Computed values

formula	space group	method	remark	top optical phonon [cm-1]
Li2PbF6	P-31m	SevenNet-l3i5 (machine-learned potential)	without LO-TO splitting	489